Calculations on Ta on Zr's site next to a vacancy of O in monoclinic ZrO2 in P21/c (charge +1, on the O site with 4 Zr at 2.15 to 2.27 Å, atom: Ta with 6 O at 1.94 to 2.24 Å, part of the defect) with HSE06 ΔSCF on r2SCAN geometries (remark: such values missed their lab check, which had only other elements; the frozen core may make Ta's shifts 10 to 20% too large) yield a core-level Ta 4f binding-energy shift (relative to Ta on Zr's site at charge +1) of -1.21 eV.